First-principles data

- O6PbSr2Zr (Fm-3m): GGA-PBEsol bulk modulus 146 GPa
- chalcopyrite AgInSe2 (I-42d): GGA-PBEsol lattice constant a 6.063 Å, lattice constant c 11.89 Å; vs expt.: a = 6.1, c = 11.645 Å (chalcopyrite, X-ray diffraction)